Compound, Space group, Case, Functional, Remark, Result, experiment
ZnHfN2, R-3m, -, r2SCANh, -, calculated E_gap 2.64 eV, -
yttrium silver sulfide (YAgS2), No. 5, -, DFT-HSE06, -, calculated E_gap 2.23 eV, -
intermetallic Hf2Sn, No. 69, -, optB88-vdW, -, DOS within ~0.4 eV of E_F 0.643 states/eV per atom, -
magnesium zinc oxide (Mg3ZnO4), No. 166, uniaxial strain ε = -0.5% along [0001], PET-OMat-S (machine-learned potential), -, cell volume per atom 9.8 A^3/atom, -
scandium cobalt aluminum silicide (Sc3CoAl3Si2), No. 189, -, DFT-PBEsol, -, cell volume per atom 16.1 A^3/atom, -
Hf4CN, I-4m2, -, r2SCAN+SOC, -, calculated E_gap 0.00 eV, -
K5AuO2S, No. 123, -, DFT-HSE06, -, cell volume per atom 27.8 A^3/atom, -
cesium vanadium sulfide (CsVS2), No. 15, uniaxial strain ε = -1% along [010], DFT-PBEsol, without LO-TO splitting, highest Γ-point phonon frequency 470 1/cm, -
NaKH2, R3m, -, MACE-MPA-0+D3(BJ) (machine-learned potential), -, lowest zone-centre optic mode frequency (negative when imaginary) 68.25 1/cm, -
InHCl, I4/mmm, at 2 GPa, r2SCAN-L, -, cell volume per atom 21.5 A^3/atom, -
intermetallic TiIrCu4, No. 216, -, DFT-HSE06, -, E_f -0.13 eV per atom, -
IrPtRh2, P2/m, -, MACE-MPA-0 (machine-learned potential), -, Γ-point frequency of the computational cell's topmost phonon branch 215.9 1/cm; alloy formation enthalpy from the R-3m parent compounds IrRh and PtRh 24.96 meV atom⁻¹, -
Ge3S5Se, No. 8, -, HISS+SOC, -, calculated E_g (direct) 1.213 eV, -
Fr4AgBr3, Cmmm, -, DFT-PBEsol, without LO-TO splitting, highest Γ-point phonon frequency 77 1/cm, -
Ta4Cr3, P6/mmm, +1.2% uniaxial strain along [0001], DFT-HSE06, -, calculated E_gap 0.00 eV, -
SrPtO3, Imma, -1% biaxial strain in the (100) plane, DFT-HSE06, -, lowest zone-centre optic mode frequency (negative when imaginary) 88.16 1/cm, -
cesium bismuth telluride (CsBiTe2), No. 160, -, DFT-HSE06, -, calculated E_g (direct) 1.814 eV, -
indium aluminum antimonide (In4AlSb5), No. 82, -, DFT-PBEsol, -, compression modulus 44 GPa, -
rubidium beryllium arsenide (RbBe4As3), No. 123, -, GW (G₀W₀@HSE06), -, calculated E_g (direct) 1.708 eV, -
lutetium copper oxide (LuCuO2), No. 194, -, DFT-r2SCAN, -, cell volume per atom 14.5 A^3/atom, -
SeO2, P42/mbc, -, rVV10, -, E_f -0.77 eV per atom, "formation enthalpy = -225.4 kJ/mol (tetragonal, 298.15 K)"
Cu2HgBr3I, No. 1, -, PET-OMAD-S (machine-learned potential), -, compression modulus 18 GPa, -
MgSiO3 post-perovskite, Cmcm, +3.38% shear strain between [010] and [100], DFT-PBEsol, -, lowest zone-centre optic mode frequency (negative when imaginary) 200.4 1/cm, -
intermetallic RhNi2Mg3, No. 123, -, DFT-HSE06, -, cell volume per atom 14.1 A^3/atom, -